DFT results

## hexagonal BN, nearest-neighbor B_N–C_N pair, at the measured lattice, charge 0, spin 1/2, about C1 symmetry, nucleus: B with 2 N at 1.45 to 1.48 Å and 1 C at 1.61 Å, 3.36 Å from the atom with the most spin
r2SCAN on HSE06 geometries results
remark: in a test radical the isotropic part was over 25% off the all-electron value
¹¹B Fermi contact term A_iso: 33.6 MHz
dipolar hyperfine coupling T of ¹¹B (A∥ = a_iso + 2T): 3.95 MHz